Computed values

According to transition-state theory on optB88-vdW//r2SCAN+rVV10 (no better than guessing on published processes), the initial uptake of SiH2I2 after the inhibitor aniline (100 Pa; a full layer wherever it stays) on bare W(110) surface versus an amorphous Si3N4 surface with 4.3 NH2 per nm² and 4.3 NH per nm² (precursor pressure of 10 Pa) (remark: r2SCAN+rVV10 missed its lab check on sticking probabilities; first steps on ideal surfaces, not a film's selectivity; one patch of a glass that a learned potential made; the slab has a lower form; this approach missed its lab check on selectivity; uptake on W(110) may be too high) has a log10 of the relative uptake rate on W(110) versus Si3N4 at 250 °C of 1.0, a log10 of the relative uptake rate on W(110) versus Si3N4 at 400 °C of 2.1 and a log10 of the relative uptake rate on W(110) versus Si3N4 at 550 °C of 2.7.